With r²SCAN+rVV10 on rescaled r²SCAN geometries, we obtain for S at a vacancy trap on the Al sublattice of cubic AlCo (space group No. 221) (remark: not checked against measurements; run without spin, though r2SCAN would give the crystal moments; the small cell strains the interstitial, raising its energy) a log10 of the vacancies per host atom needed to trap half of the S (100 °C) of -82.4, a log10 of the vacancies per host atom needed to trap half of the S (400 °C) of -45.8 and a log10 of the vacancies per host atom needed to trap half of the S (800 °C) of -28.8.
With RPBE on rescaled r²SCAN geometries, we obtain for S at a vacancy trap on the Ir sublattice of cubic AlIr (space group No. 221) (remark: not checked against measurements; the real crystal is probably full of vacancies, unlike this ideal one; the small cell strains the interstitial, raising its energy) a log10 of the vacancies per host atom needed to trap half of the S (100 °C) of -45.8, a log10 of the vacancies per host atom needed to trap half of the S (400 °C) of -25.6 and a log10 of the vacancies per host atom needed to trap half of the S (800 °C) of -16.3.